Calculated properties

HSE06 on r2SCAN geometries run on low-density non-crystalline InGaZnO₄ (mass density 5.53 g/cm³), O atom (bonded to 1 In, 1 Ga and 1 Zn; 3.68 Å from the defect) at an O vacancy (charge 0; the missing O was bonded to 1 In, 1 Ga and 1 Zn; nearest metals Zn at 1.4 Å, Ga at 1.7 Å, In at 1.9 Å, Zn at 2.8 Å and Zn at 3.4 Å) (remark: such values missed their lab check; a learned potential made the glass) finished: ¹⁷O quadrupole coupling C_Q (eQV_zz/h) = 4.26 MHz